Si(111) whose top-layer Si atoms each carry one H, etch step (*Si)Si(OH)3 + H2O(g) → *SiH + Si(OH)4(g) (H2O breaking the last Si-Si back bond), 1.15 nm² cell | r²SCAN+rVV10 (remark: not checked against measurements; the reference surface relaxed to a lower form) | ΔE_ads before reaction (negative if bound): -0.50 eV | ΔE_rxn (separated reactants → separated products): -0.87 eV | reaction energy with products still adsorbed, relative to the separated reactants: -1.12 eV | product desorption energy: 0.25 eV
wurtzite AlN (P63mc), Cr on Al's site | r²SCAN | local magnetic moment on the Cr atom in charge state +2, within its PAW sphere: 1.01 μ_B | local magnetic moment on the Cr atom in charge state +1, within its PAW sphere: 1.84 μ_B | local magnetic moment on the Cr atom in charge state 0, within its PAW sphere: 2.52 μ_B | local magnetic moment on the Cr atom in charge state -1, within its PAW sphere: 3.12 μ_B | local magnetic moment on the Cr atom in charge state -2, within its PAW sphere: 3.51 μ_B
neutral Cd atom interacting with a neutral Xe atom in vacuum, lowest electronic state found, head-on collision, by centre-of-mass energy | scalar-relativistic PBE0 (remark: not checked against measurements) | minimum internuclear distance at a collision energy of 1 eV: 2.712 angstrom | minimum internuclear distance at a collision energy of 3 eV: 2.315 angstrom | minimum internuclear distance at a collision energy of 10 eV: 1.913 angstrom | minimum internuclear distance at a collision energy of 30 eV: 1.582 angstrom | minimum internuclear distance at a collision energy of 100 eV: 1.258 angstrom | minimum internuclear distance at a collision energy of 300 eV: 1.000 angstrom
orthorhombic Pca2_1 HfO2 with Al and Gd on 3.12% and 3.12% of the cation sites and compensating V_O on 1.56% of the O sites, stress-free, one quasi-random Hf30AlGdO63 cell, single domain, axis 1 the long one and 3 along the polarization as counted from fluorite | r²SCAN+rVV10 | clamped-ion contribution to the piezoelectric constant e33: 0.57 C/m2 | internal-strain contribution to the piezoelectric constant e33: -2.01 C/m2 | frozen-ion elastic constant C33: 448 GPa
vacuum-separated Hf0.5Zr0.5O2 (001) slab containing 6 cation layers and constructed from the monoclinic structure (space group P21/c), Hf and Zr in alternate planes, with 1 × (O replaced by 2 Cl) on each face per 27 Å² cell | r²SCAN+rVV10 (remark: not checked against measurements; the k-mesh can miss a band edge) | E_vac − E_CBM(bulk) at the surface with the higher vacuum level: 4.28 eV | electron affinity from the bulk CBM at the surface with the lower vacuum level: 3.87 eV
amorphous In-Zn-O with In:Zn = 2:1, Zn atom (neighbours O at 1.90, 1.92 and 2.00 Å; H at 1.76 Å; nearest metal Zn at 3.13 Å; 1.76 Å from the defect) at an O vacancy holding one H (charge +1; as H on metal; the missing O was bonded to 3 In and 1 Zn; nearest metals Zn at 2.2 Å, In at 2.2 Å, In at 2.3 Å, In at 2.3 Å and Zn at 3.4 Å) | r²SCAN (remark: such values missed their lab check; a learned potential made the glass; the sign means little, as η is near 1) | ⁶⁷Zn quadrupolar coupling constant C_Q: 21.4 MHz | electric field gradient asymmetry parameter: 0.94
amorphous HfO2 with 6.7 OH per nm², reaction O-H* + Hf(NMe2)4 → O-Hf(NMe2)3* + HNMe2 (Hf(NMe2)4 = tetrakis(dimethylamido)hafnium) at a full inhibitor layer of pivalic acid (bound by tBuCOOH + OH* → C5H9O2* + H2O; 3.3 per nm²), less one molecule per cell,, 1.19 nm² cell | rev-vdW-DF2//r²SCAN+rVV10 (remark: not checked against measurements; one patch of a glass that a learned potential made) | energy of the transition state with respect to the separated reactants: 0.11 eV | activation barrier relative to the adsorbed state: 0.94 eV | inhibitor-induced shift in transition-state energy (inhibited minus uninhibited surface, each at its best site): 1.78 eV | E(adsorbed products) − E(separated reactants): -0.24 eV | ΔE_rxn (separated reactants → separated products): -0.56 eV
amorphous form of InGaZnO4, O atom (bonded to 2 In and 1 Ga; to 2 In and 2 Ga without the defect; 3.50 Å from the defect) at interstitial H (charge +1; as a hydroxyl; nearest metals Zn at 2.3 Å, Zn at 2.4 Å, Zn at 2.5 Å, In at 2.5 Å and In at 2.7 Å) | r²SCAN (remark: such values missed their lab check; a learned potential made the glass) | ¹⁷O quadrupolar coupling constant C_Q: 3.44 MHz | electric field gradient asymmetry parameter: 0.39
β-Si3N4(0001) with 6.0 NH2 and 6.0 NH per nm², Si atom (in ClHSi; bonded to H and Cl, and to 2 N of the surface) of the adsorbed product of the step N-H* + N-SiHCl2* → (N)2SiHCl* + HCl (earlier: SiHCl3 binds at N-H and loses Cl as HCl), coverage 0.67 per nm² | PBEsol ΔSCF on r²SCAN+rVV10 geometries (remark: its lab check passed, but had no case like this; the product may have lower forms) | binding energy Eb of the silicon 2p3/2 level with respect to the vacuum level of the surface without adsorbates (calibrated to one measured line): 105.32 eV | Si 2p3/2 core-level shift with respect to the substrate line: 0.77 eV
Sn-doped anatase TiO2 (4 Sn replacing Ti per 8 f.u.), one quasi-random cell, stress-free | PBEsol (remark: the same calculation in r2SCAN+rVV10 missed its lab check; these methods wrongly put other TiO2 phases below rutile) | E_rel (rutile reference): 66.4 meV per formula unit
Ti silicate Ti-O scission by HF with H3O⁺ (aqueous, cluster model Ti(OH)3-OSi(OH)3), 3 further explicit waters, etchant at 1 mol/L, its parts already together, a path on which the metal first binds the new group | LC-ωPBE-D3(BJ)/SMD//B3LYP-D4 (remark: this method missed its lab check; the metal has fewer neighbors than in many solids, so may react far more easily than its film; the metal may hold too few waters; ωB97M-V's barriers on metals are below measured ones; forms with a further bridge, which can be much lower, were left out) | Gibbs free energy barrier at 25 °C (largest rise from the reactants or any preceding minimum): 35.9 kJ/mol | log₁₀(k_TST/s⁻¹) per bond (25 °C, [preassociated etchant] = 1 M): 6.5
tantalum nitride (P-62m), point defect H_{i}, most stable site, H next to 4 Ta and 6 N | r²SCAN (remark: rough, from a coarse k-mesh) | defect relaxation volume: 1.7 Å3
otherwise H-covered 4H-SiC(0001) with bilayer steps, reaction SiCl2(g) → SiCl2* (addition to dangling bonds; the Si atom bridges the two sites) at two neighbouring atoms of a step's edge (bare C and bare C), 2.62 nm² cell | r²SCAN+rVV10 (remark: other bonds change too) | TS bond distance Si-C, shorter of the two bonds formed in the reaction: 1.87 angstrom | distance between Si and C at the transition state, the longer of two bonds the reaction forms: 2.82 angstrom | lower bound on the size of the imaginary frequency along the reaction coordinate at the TS: 64 cm^-1
reaction Mo(NH3)(Cp)* → Mo(Cp)* + NH3* on Mo/N-terminated β-Mo2N(001) | RPBE//rev-vdW-DF2 (remark: this method puts whole depositions too far uphill; the program warned about an electronic state) | energy of reaction with all species adsorbed separately: -0.98 eV
gas-phase dissociative electron attachment e⁻ + MoO2EtCl → MoO2Cl⁻ + C2H5 | r²SCAN-D4//ωB97X-D3(BJ) (remark: not checked against measurements; a ground state's spin is unsure) | thermodynamic threshold (T = 0 K): 0.44 eV
RhF* → Rh* + F* dissociation on Si-terminated RhSi(011) (MnP type, axes b < a < c) | harmonic transition-state theory on RPBE//rev-vdW-DF2 | log10 of the reverse rate constant in s⁻¹ at 300 °C, per site at unit coverages: 4.5
the aqueous equilibrium [Zn(OH)3(H2O)]⁻ ⇌ [Zn(OH)4]²⁻ + H⁺ | DLPNO-CCSD(T)/CBS//B3LYP-D4 plus ωB97M-V/SMD solvation with no outer waters and a literature proton hydration energy (remark: the same calculation in ωB97M-V/SMD missed its lab check; the method's mean absolute error on like measurements is 4.4 log units) | pK_a at 25 °C: 17.9
interstitial N atom just below the stepped (321) surface of molybdenum, 1.8 N atoms/nm², most stable site up to 2.15 Å deep | rev-vdW-DF2 | height of N relative to the top atomic plane of the clean surface: -2.58 angstrom | N–Mo NN distance: 1.96 angstrom | atoms-in-molecules (AIM) charge of nitrogen: -1.42 e
gas-phase dissociation Hf(OEt)4⁺ → Hf(OEt)3⁺ + OEt | ωB97M-V//ωB97X-D3(BJ) (remark: not checked against measurements; a structure keeps a stray imaginary mode) | 0 K dissociation energy: 2.04 eV
near-interfacial V_Si center in a HfO2-on-Si(001) stack, 3.1 Å into the Si from interface 1, the upper (001) face of Si against HfO2, at a site bonded to 4 Si | HISS (remark: one site in one model; shallow levels aren't counted; includes a wider rearrangement of the stack; the carrier is trapped on other atoms nearby) | thermodynamically stable charge state with the Fermi level at the Si valence band maximum: 2 e | q at EF = E_CBM of Si: -2 e
hydroxylated (101) surface of α-cristobalite SiO2 with 4.9 single silanol groups nm⁻², etch step (*O)2SiF2 + HF(g) → (*O)SiF3 + *OH (HF breaking the Si-O back bond, with a neighbouring group of the surface as the proton's relay; once the site has reacted with 1 HF), 1.63 nm² cell | transition-state theory on HSE06-D3(BJ)//r²SCAN+rVV10 (remark: r2SCAN+rVV10 missed its lab check on barriers) | log10(rate/s⁻¹) per free site, from the gas at 1 Torr and 25 °C: -19.0 | log10(rate/s⁻¹) per free site, from the gas at 1 Torr and 250 °C: -10.5 | log10(rate/s⁻¹) per free site, from the gas at 1 Torr and 600 °C: -5.9 | log10 of the rate coefficient in s⁻¹ for crossing the activation barrier from the adsorbed state, 25 °C: -16.9 | log10 of the rate coefficient in s⁻¹ for crossing the activation barrier from the adsorbed state, 250 °C: -4.8 | log10 of the rate coefficient in s⁻¹ for crossing the activation barrier from the adsorbed state, 600 °C: 1.6
hydrogen adatom on CO-precovered rhodium (111) (5.7 × 10¹⁴ CO per cm²), 1.57 nm² cell | optB88-vdW//rev-vdW-DF2 (remark: the same calculation in rev-vdW-DF2 missed its lab check on clean surfaces) | ΔE_form, H2(g) reference: -0.52 eV
gas-phase dissociative ionization e⁻ + GeCl3(OtBu) → GeCl3 + OtBu⁺ (rearranged) + 2 e⁻ | B2GP-PLYP-D3(BJ)//ωB97X-D3(BJ) (remark: not checked against measurements) | thermodynamic threshold (T = 0 K): 9.63 eV
fluorinated α-Al2O3(1-102), with 8.2 terminal F and 8.2 bridging F per nm², surface Al atom (bonded to 3 F and 3 O; 1.6 Å below the surface's top heavy atom; one of 10 alike) | r²SCAN on r²SCAN+rVV10 geometries (remark: the surface is metastable, as it has a lower form) | Bader atomic charge q(Al) in the electronic ground state: 2.53 e | Bader charge of Al with the core hole (hole charge included): 3.02 e
tungsten trioxide (P21/c), point defect B_{O}, on the 4e site with 2 W neighbours at a mean 1.91 Å, with the pure elements as reservoirs | HSE06 (remark: a lower state may be missing; an unsure finite-size correction; not checked against measurements) | energy of defect formation with the Fermi level at the gap centre: -4.77 eV | most stable charge state with the Fermi level at midgap: 5 e | formation energy at the VBM for charge state +5: -12.53 eV
gas-phase reaction Al(CH3)3 + cyclo[NHSiH2NHSiH2] → Al(cyclo[NSiH2NHSiH2])(CH3)2 + CH4, second reactant: a molecular model of a silazane ring of two Si; surface modeled: silicon nitride | transition-state theory with Eckart tunneling on PBE0-D3(BJ)//ωB97X-D3(BJ) (remark: not checked against measurements; a structure keeps a stray imaginary mode) | common logarithm of the high-pressure limiting rate coefficient in cm³ molecule⁻¹ s⁻¹ at 100 °C: -14.1 | common logarithm of the high-pressure limiting rate coefficient in cm³ molecule⁻¹ s⁻¹ at 200 °C: -14.3 | common logarithm of the high-pressure limiting rate coefficient in cm³ molecule⁻¹ s⁻¹ at 300 °C: -14.3 | common logarithm of the high-pressure limiting rate coefficient in cm³ molecule⁻¹ s⁻¹ at 400 °C: -14.3
gas-phase ion-pair formation e⁻ + NEtMe → CH3CH2NCH2⁺ + H⁻ + e⁻, parent molecule: ethylmethylaminyl radical | B2GP-PLYP-D3(BJ)//ωB97X-D3(BJ) (remark: not checked against measurements) | thermodynamic threshold (T = 0 K): 9.74 eV
gaseous MoO2I2, name: diiododioxomolybdenum | ωB97X-D3(BJ) | Mo–O distance (center to ligand): 1.658 angstrom | Mo–I distance (center to ligand): 2.570 angstrom | angle subtended at Mo by two I atoms: 111 degrees | smallest I–Mo–O bond angle: 109 degrees | largest I–Mo–O bond angle: 110 degrees | angle subtended at Mo by two O atoms: 107 degrees
fluorosilicate glass (SiOF) with 7% F (modelled as Si36F8O68), reaction Si-F + H2O → Si-OH + HF of one molecule with one Si-F bond, at one 1.58 Å bond picked as typical, with the attacked Si bonded to F at 1.58, O at 1.60, O at 1.62 and O at 1.62 Å, and the leaving F to 1 Si | transition-state theory on r²SCAN+rVV10 (remark: not checked against measurements; the glass is a bond-switching model; may be several orders of magnitude too high; no tunnelling or back reaction) | log10 of the first-order rate constant in s⁻¹ at 25 °C for a molecule adjacent to the bond: -9.7 | log₁₀ of the pseudo-first-order rate constant per bond in s⁻¹, in equilibrium with gas at 1 bar and 25 °C: -9.9
electron-attachment-induced cleavage of vapor-phase RhClBr2 into neutral RhBr2 and the atomic chlorine anion | r²SCAN-D4//ωB97X-D3(BJ) (remark: not checked against measurements; a ground state's spin is unsure) | thermodynamic threshold (T = 0 K): -1.15 eV
amorphous In-Ga-Zn oxide (In:Ga:Zn = 1:3:6), Zn atom (neighbours O at 1.94, 1.96 and 2.05 Å; nearest metal Zn at 2.81 Å; 1.9 Å from the defect) with the most spin in its sphere at an O vacancy holding one H (charge 0; as H on metal; the missing O was bonded to 1 In, 1 Ga and 2 Zn; nearest metals Zn at 1.7 Å, Zn at 1.9 Å, Ga at 2.2 Å, In at 2.3 Å and Zn at 2.8 Å) | LAK on r²SCAN geometries (remark: a learned potential made the glass; it may ionize in a larger cell; this form is never the stable one in HSE06) | Ns↑ − Ns↓ in the atom's PAW sphere: 0.083 electrons | p-electron spin moment of the atom within its PAW sphere: 0.059 electrons | d contribution to the atomic spin moment inside the PAW sphere: -0.005 electrons
the Si vacancy on Hf/Si-terminated C49 HfSi2(001), ideal cut | RPBE + transition-state theory with r²SCAN vibrations (remark: the same calculation in r2SCAN missed its lab check on pure metals' adatoms; this ideal face wouldn't be stable in equilibrium) | log10 of the defect diffusivity along [100] in cm²/s at 300 °C: -10.1 | log10 of the surface mass-transport diffusivity δD (cm³/s) at 100 °C along [100], stoichiometric crystal: -34.8 | log10 of the surface mass-transport diffusivity δD (cm³/s) at 300 °C along [100], stoichiometric crystal: -26.1 | log10 of the surface mass-transport diffusivity δD (cm³/s) at 400 °C along [100], stoichiometric crystal: -23.7